Cs2NaRhF6 (cesium sodium rhodium fluoride) [Fm-3m], (001) in-plane biaxial strain of +4.5%, no out-of-plane cell relaxation
functional: r²SCAN
strain-induced change in total energy: 16.95 meV atom⁻¹
half-trace of the in-plane stress tensor (compression negative): 3.124 GPa